{"compound": "ZnSn3O4", "space_group": "#99", "method": "rev-vdW-DF2", "ρ_calc [g cm⁻³]": 5.700, "mean nearest-neighbor separation [Å]": 2.157, "a [Å]": 3.869, "c-axis length [Å]": 9.450, "mean bond length between the Zn site and its 4 nearest neighbours [Å]": 2.007}
{"compound": "Ta2W3MoN6", "space_group": "#38", "method": "TPSS", "electronic DOS in a window of about ±0.4 eV centered on the Fermi energy [states/eV per atom]": 0.451}
{"compound": "Ge2V2Te5", "space_group": "P-3m1", "system": "P-3m1 order with 29% unlike pairs", "method": "DFT-PBEsol", "remark": "doubtful", "electronic DOS in a window of about ±0.4 eV centered on the Fermi energy [states/eV per atom]": 0.704, "spin polarization around the Fermi energy [%]": 91.78}
{"compound": "Zr3WGe3Si5", "space_group": "#3", "method": "DFT-r2SCAN", "Zr-site bond distance averaged over the first neighbor shell [Å]": 2.934}
{"compound": "SrCaTiSnO6", "space_group": "#82", "system": "-1.5% biaxial strain in the (100) plane", "method": "PET-OMat-S (machine-learned potential)", "atomic volume [A^3/atom]": 12.4}
{"compound": "WReSSe3", "space_group": "#156", "system": "at 1 GPa", "method": "PBE+D3(BJ)", "electronic DOS in a window of about ±0.2 eV centered on the Fermi energy [states/eV per atom]": 0.577, "maximum local spin moment [μ_B]": 0.000}
{"compound": "La3FeAl2O9", "space_group": "#123", "system": "at 8 GPa", "method": "DFT-PBE", "electronic DOS in a window of about ±0.4 eV centered on the Fermi energy [states/eV per atom]": 0.179, "spin polarization around the Fermi energy [%]": -60.54}
{"compound": "cubic LaAlO3", "space_group": "#221", "method": "PBE+D4", "me* [mₑ]": 0.56}